Compound  Space group  Case  Functional  Remark  Result
YBiSe  P4/nmm  (100) surface, 10.6 Å film  r2SCAN  doubtful  near-Fermi-level density of states (DOS, window half-width ≈ 0.2 eV) 0.271 states/eV per atom
La₃Ga₃Ge  Imm2, orthorhombic  (010) slab, 11.1 Å film  v2-sregTM  -  near-Fermi-level density of states (DOS, window half-width ≈ 0.2 eV) 0.801 states/eV per atom
Mg₇In₂  P-31m, trigonal  (0001) slab, 7.8 Å film  r2SCAN  -  near-Fermi-level density of states (DOS, window half-width ≈ 0.2 eV) 0.503 states/eV per atom
NbNiAl₂  I-4m2, tetragonal  -  LDA  -  near-Fermi-level density of states (DOS, window half-width ≈ 0.2 eV) 0.855 states/eV per atom; mean Fermi speed 2.923 10⁵ m/s
rutile MoO₂  -  (110) slab, 6.9 Å film  HISS  -  near-Fermi-level density of states (DOS, window half-width ≈ 0.2 eV) 0.359 states/eV per atom
BaNiSn  P2₁3, cubic  (001) slab, 10.3 Å film  HSE06  -  near-Fermi-level density of states (DOS, window half-width ≈ 0.2 eV) 0.348 states/eV per atom
HfZrBi  I4mm, tetragonal  (110) slab, 13.2 Å film  HISS  -  near-Fermi-level density of states (DOS, window half-width ≈ 0.2 eV) 0.616 states/eV per atom
TaNiGa  P-62m, hexagonal  (10-10) slab, 5.4 Å film  HSE06  -  near-Fermi-level density of states (DOS, window half-width ≈ 0.2 eV) 0.706 states/eV per atom